* Hf4Se4Te3S (P3m1): PBE+D3(BJ) calculated band gap 0.00 eV